Simulation summary

Compound & Space group & Case & Method & Remark & Result \\
\hline
rutile TiO2 & P42/mnm & Cr on Ti's site, charge +1, spin 1/2, about C1 symmetry, nucleus: O with 1 Cr at 1.90 Å and 2 Ti at 1.92 to 2.07 Å, 1.9 Å from the atom with the most spin & r²SCAN on HSE06 geometries & - & ¹⁷O quadrupolar coupling constant C$_{Q}$ -2.95 MHz; site spin magnetisation (Voronoi-cell integration) 0.002 electrons \\
wurtzite-type Ga$_{0.67}$Sc$_{0.33}$N(0001) capacitor with V-terminated VN(111) electrodes at zero bias & - & monodomain film with 8 cation planes, chemically ordered with the minority cation in zigzag chains, lattice mismatch taken up by straining the rocksalt VN & LDA on r²SCAN+rVV10 geometries & not checked against measurements; an interface reacted; rough, as the potential in the film isn't linear & out-of-plane electric field E$_{z}$ inside the film (negative if antiparallel to P) 0.1 MV/cm \\